ordered AgTe₀.₅S₀.₅ (space group P2₁); r2SCAN meta-GGA; m*_h,∥c 0.54 m_0; hole effective mass along the b axis 0.72 m_0; m_h* normal to the bc plane 0.85 m_0
Ba4SbAsO (space group Cmcm); r2SCAN+rVV10; m*_h,∥c 0.29 m_0; effective hole mass parallel to a 0.30 m_0; hole effective mass along the b axis 3.2 m_0
C₁₂H₁₄CoF₂N₂O₈ (space group C2/m); r2SCAN+rVV10; m_h* (25° from c*) 5.2 m_0; hole effective mass along the b axis 17 m_0
SnMnCu₂Se₂S₂ (space group C2); r2SCAN meta-GGA; hole effective mass m_h* at 11° from [100] 0.74 m_0; hole effective mass along the b axis 1.0 m_0; m_h* (11° from c*) 3.0 m_0
Ca2MoN3 (space group P-1); r2SCAN meta-GGA; hole mass 11° off the bc-plane normal 1.1 m_0; m_h* (17° from b) 2.4 m_0; hole effective mass m_h* at 18° to the [011̄] axis 8.1 m_0
InCuCeS₃ (space group Cmcm); r2SCAN meta-GGA; hole effective mass along the b axis 0.65 m_0; effective hole mass parallel to a 0.93 m_0; m*_h,∥c 1.7 m_0
C₂H₄AgN₃S₂ (space group P2₁/c); r2SCAN+rVV10; hole effective mass m_h* at 2° from [100] 0.55 m_0; m_h* (2° from c*) 9.6 m_0; hole effective mass along the b axis 14 m_0
CrKGeS₃ (space group P2₁/m); r2SCAN meta-GGA; hole effective mass along the b axis 0.49 m_0; m_h* (19° from c*) 1.3 m_0; hole effective mass m_h* at 19° from [100] 8.0 m_0
Na2AgBr2Cl (space group I4/mmm); r2SCAN+rVV10; in-plane (ab) hole effective mass 1.4 m_0; m*_h,∥c 1.6 m_0
LiNbO3-type SnMgO₃; r2SCAN meta-GGA; in-plane (ab) hole effective mass 3.0 m_0; m*_h,∥c 2.9 m_0
FeCl₃ (space group P312); r2SCAN+U+rVV10; in-plane (ab) hole effective mass 3.6 m_0
CuLaSrTlO₅ (space group P4mm); r2SCAN meta-GGA; in-plane (ab) hole effective mass 0.38 m_0
Rb2ScPuTe4 (space group P2/m); r2SCAN+rVV10; hole effective mass m_h* at 2° from [100] 0.31 m_0; hole effective mass along the b axis 1.1 m_0; m_h* (2° from c*) 6.1 m_0
C₅H₉NO₆S (space group P1̄); r2SCAN+rVV10; hole effective mass m_h* at 8° from [100] 4.4 m_0; hole effective mass m_h* at 18° to the [101] axis 19 m_0; m_h* (14° from b*) 36 m_0
PbInO(AsO4) (space group C2/c); r2SCAN meta-GGA; hole effective mass m_h* at 12° to the [101] axis 2.8 m_0; hole effective mass along the b axis 3.1 m_0; hole effective mass m_h* at 10° to the [101̄] axis 16 m_0
CaSr₅S₆ (space group C2/m); r2SCAN+rVV10; hole effective mass along the b axis 0.92 m_0; m*_h,∥c 0.93 m_0; m_h* normal to the bc plane 0.94 m_0